Calculated properties

Calculations on an O atom (neighbours Ga at 1.82 Å (which has 4 O), Zn at 2.04 Å (4 O), In at 2.14 Å (6 O), Zn at 2.24 Å (4 O)) in amorphous InGaZnO<sub>4</sub> generated with a cooling rate of 3 K/ps (defect-free quenched configuration #3, spectral broadening 1 eV, measured ZnO peak used as the energy calibration standard) with r²SCAN with a full core hole (remark: not checked against measurements; a learned potential made the glass) yield an oxygen K-edge photoabsorption cross section at peak 1 of 2 of 1.39 Mb and an oxygen K-edge photoabsorption cross section at peak 2 of 2 of 0.51 Mb.